First-principles data

1. AuGaNi$_{2}$ (P4/mmm), +2.4% equibiaxial strain in (001), other strain components zero: DFT-PBEsol DOS within ~0.2 eV of E$_{F}$ 0.463 states/eV per atom, average electron speed at the Fermi level 2.223 10⁵ m/s, total energy per atom referenced to zero strain 17.05 meV per atom, average in-plane stress (tensile positive) 8.416 GPa
2. MgSnTe (F-43m), on the lattice of MgPtTe: DFT-PBEsol DOS within ~0.2 eV of E$_{F}$ 0.468 states/eV per atom, average electron speed at the Fermi level 8.071 10⁵ m/s, Drude plasma energy ħω_p averaged over directions 6.797 eV, (ρλ)_avg over directions 10.36 10⁻¹⁶ Ω m²
3. AgCLu$_{2}$Ru (P4/mmm), in the La$_{2}$RuAgC lattice: LAK DOS within ~0.2 eV of E$_{F}$ 0.517 states/eV per atom
4. CHf$_{2}$NZr$_{2}$ (Cmmm): WC DOS within ~0.2 eV of E$_{F}$ 0.561 states/eV per atom